Computed values

compound & system & method & remark & result \\
\hline
diamond cubic Si & Sn$_{Si}$-C$_{Si}$ pair, charge 0, C3v symmetry, local vibrational mode: the 2nd highest of 2 & DFT (r2SCAN) & - & proportion of the vibrational mode's kinetic energy localised on the carbon of the defect 0.77; maximum kinetic energy distribution (KED) fraction among the 3 silicon atoms 1.98 Å from the defect's carbon 0.05; mode KE fraction on one Si at 1.98 Å from defect C (2nd highest of 3 values) 0.05; 3rd largest fractional contribution to the mode kinetic energy among the 3 Si neighbors 1.98 Å away from the C of the defect 0.05; displacement angle θ relative to ⟨111⟩ (defect C) 1 deg \\
alpha-quartz SiO$_{2}$ & K$_{i}$-B$_{Si}$ pair, charge 0, C1 symmetry, local vibrational mode: the highest of 2, in a phonon gap & DFT (r2SCAN) & the structure may be metastable in r2SCAN & mode kinetic energy fraction on O at 1.51 Å from the defect B atom (higher value of 2 such neighbors) 0.04; KE(O)/KE(mode) for O at 1.51 Å from defect B (lower ratio of 2 such atoms) 0.03; polar angle θ of the displacement relative to c (defect B) 36 deg \\